DFT results

When Cd3PbS4 (Cm) is calculated with hybrid DFT (HSE06), the calculated min. direct gap is 2.773 eV.